zirconium monotelluride (ZrTe), 2D form by DFT-LDA -> work function φ 4.0 eV
PtTe (101) (space group P4_2/mmc), 3.4 Å film by HSE06 hybrid DFT -> work function φ 5.7 eV
NiAs-type palladium monotelluride (10-10), 14.4 Å film by r2SCAN meta-GGA -> work function φ 4.9 eV
V2RuBaO8 (10-10) (space group P-3m1), 9.5 Å film by r²SCAN+D3(BJ)-ATM -> work function φ 4.6 eV
Ta2Te3, neutral Te vacancy (site 3 of 3) in a sheet, 30-atom cell by MS-PBEl -> work function φ 4.3 eV
In2Te, slab cut parallel to the (110) plane, about 12 Å thick, with Ag for the outermost In by DFT-LDA (remark: doubtful) -> work function φ 4.6 eV
SnCo2U2 (100) (space group P4/mbm), 7.2 Å film by r2SCAN meta-GGA (remark: doubtful) -> work function φ 3.2 eV
Zn4YCa (100) (space group Immm), 8.8 Å film by HSE06 hybrid DFT -> work function φ 3.6 eV
InNbZr2 (110) (space group P4/mmm), 9.9 Å film by rMS-RPBEl -> work function φ 4.1 eV
dichromium boride (Cr2B), slab cut parallel to the (010) plane, about 7 Å thick, with Mo for the outermost Cr by DFT-LDA (remark: doubtful) -> work function φ 4.0 eV
Bi2SbTe (11-20) (space group R-3m), 9.2 Å film by r2SCAN meta-GGA -> work function φ 4.2 eV
BiHfTe (space group R-3m), 2D form, 3 layers by optB88-vdW -> work function φ 4.8 eV
Ti5Ru3 (space group P4/mmm), (110) surface, 8.6 Å film by r2SCAN meta-GGA -> work function φ 4.4 eV
SnV (10-11) (space group P6/mmm), 7.6 Å film by DFT-LDA -> work function φ 4.7 eV
SnRuSc2, slab cut parallel to the (110) plane, about 9 Å thick (on the ordered crystal's own axes), with Ni for the outermost Ru by HSE06 hybrid DFT -> work function φ 3.7 eV
AlAgZr2 (100) (space group I4/mmm), 8.6 Å film by mBEEF -> work function φ 3.8 eV
Sr3Al2Si2 (space group Immm), (010) surface, 11.9 Å film by HSEsol -> work function φ 3.4 eV
Zr4NS (100) (space group I4_1md), 7.9 Å film by r2SCAN meta-GGA -> work function φ 3.2 eV
NiPtGe2 (010) (space group P2_1/m), 9.0 Å film by TASK -> work function φ 4.6 eV
Sn4TiS5Se5, Bi-on-S substitution (site 1 of 5) in a sheet, 1 in 10 by DFT-LDA (remark: doubtful) -> work function φ 5.0 eV
Ag3CaSr2 (10-10) (space group P-3m1), 9.3 Å film by HSE06 hybrid DFT -> work function φ 2.7 eV
bcc vanadium (111), 12.0 Å film by HSE12 -> work function φ 4.0 eV; vs measured: V (Im-3m): work function = 4.4 eV
NiCoFe (001) (space group Pnma), 14.9 Å film by HSE06 hybrid DFT -> work function φ 3.9 eV
PtSc, slab cut parallel to the (110) plane, about 14 Å thick, with Ni for the outermost Pt by DFT (PBEsol) -> work function φ 3.5 eV